Within r2SCAN+rVV10, an α-In$_{2}$Se$_{3}$-type monolayer of In$_{2}$Se$_{2}$Te (Se-In-Se-In-Te from the bottom) (the polar form is the one with its fourfold metal below, uniform polarization reversal at fixed lattice, starting with the fourfold metal below and sixfold above, s is the path length over all atoms) (remark: not checked against measurements; rough, as the gap is nearly or fully closed) is found to have a ΔE at s = 0.38 Å of 7.4 meV per 5-atom cell, a ΔE at s = 0.77 Å of 22.7 meV per 5-atom cell, a ΔE at s = 1.16 Å of 40.4 meV per 5-atom cell, a ΔE at s = 1.54 Å of 52.5 meV per 5-atom cell, a ΔE at s = 1.93 Å of 56.9 meV per 5-atom cell and a ΔE at s = 2.34 Å of 60.8 meV per 5-atom cell.
An O atom (neighbours Zn at 1.86 Å (which has 3 O), Zn at 1.89 Å (4 O), In at 2.05 Å (5 O)) in reduced-density amorphous InGaZnO$_{4}$ (ρ = 5.24 g cm⁻³) (defect-free, quenched sample 8, 1 eV broadening, energy scale calibrated to ZnO's measured peak) was studied in LAK with a full core hole on r2SCAN geometries (remark: not checked against measurements; a learned potential made the glass), where its σ$_{peak}$ (O K-edge absorption, 1st of 4 peaks) equals 0.87 Mb, its O K-edge XAS intensity at the top of peak 2 of 4 (as a cross section) equals 0.84 Mb, its maximum cross-section of the 3rd of 4 peaks in the O K-edge absorption spectrum equals 0.44 Mb and its absolute height of the 4th of 4 oxygen K-edge XAS peaks equals 0.43 Mb.
An O atom (bonded to 2 In and 2 Zn; 3.17 Å from the defect) at an O vacancy (charge +2; the missing O was bonded to 2 In and 1 Zn; nearest metals Zn at 2.3 Å, In at 2.3 Å, In at 2.5 Å, Zn at 3.0 Å and Zn at 3.1 Å) in In-Zn-O in the amorphous phase (In:Zn at. ratio 5:1) was studied in LAK on r2SCAN geometries (remark: such values missed their lab check; a learned potential made the glass; the sign means little, as η is near 1), where its ¹⁷O quadrupolar coupling constant C_Q equals 0.96 MHz.
Within DFT (PBEsol), the band of the antisymmetric Si-N stretch of NH bonded to two Si (one mode per cell) at the reacting site before the step N-H* + HfCl4 → N-HfCl3* + HCl on β-Si$_{3}$N$_{4}$(0001) with 6.0 NH$_{2}$/nm² and 6.0 NH/nm² (1.5 nm² cell) (remark: not checked against measurements; less sure, as it couples to atoms that were held) is found to have an IR intensity per cell from the dynamic dipole normal to the surface of 1.9 km/mol.
equiatomic iron-cobalt (CoFe) (No. 221) (in shear on (110) along [1-11], other stresses relaxed) was studied in DFT (PBEsol), where its minimum eigenvalue of the acoustic tensor at 14% shear strain equals 18.9 GPa.
F_i at the (11$\bar{2}$1) twin boundary in WC-type TaN (most stable site, one solute atom per 0.66 nm²) was studied in r2SCAN meta-GGA, where its d$_{min}$(F-Ta) at the F solute equals 1.96 angstrom, its d$_{min}$(F-N) at the F solute equals 2.21 angstrom, its atoms-in-molecules (AIM) charge of the F solute atom equals -0.77 e and its Voronoi volume V$_{V}$ of solute F equals 10.4 Å^3.
Within HSE06 on r2SCAN geometries, an O atom (bonded to 3 In and 1 Zn; 3.77 Å from the defect) at interstitial H (charge +1; as a hydroxyl; nearest metals Zn at 2.4 Å, Zn at 2.5 Å, Zn at 2.7 Å, Zn at 2.8 Å and Ga at 3.1 Å) in amorphous In-Ga-Zn oxide (In:Ga:Zn = 3:1:2) (remark: such values missed their lab check; a learned potential made the glass) is found to have a ¹⁷O quadrupolar coupling constant C_Q of -2.69 MHz.
Within HSE06 ΔSCF on r2SCAN geometries, a Ga atom (with a share of the trapped electrons; neighbours O at 1.84, 1.89 and 1.90 Å; nearest metal Ga at 2.50 Å; 1.58 Å from the defect) at an O vacancy with one H 2.2 Å away (charge -1; as H on metal; the missing O was bonded to 3 Ga; the metals nearest to the vacant site are Ga at 1.6 Å, Ga at 1.6 Å, Ga at 2.5 Å, Ga at 3.2 Å and Ga at 3.3 Å) in amorphous In-Ga-Zn-O (In:Ga:Zn = 1:3:2) (remark: not checked against measurements; a learned potential made the glass; metals trap two of the electrons, and in HSE06 such forms are almost never as stable as charge +1; without the cell's charged background, about 0.2 eV higher per unit of positive charge) is found to have a Ga 2p XPS binding energy shift vs. the mean over Ga atoms in the defect-free film of -0.43 eV.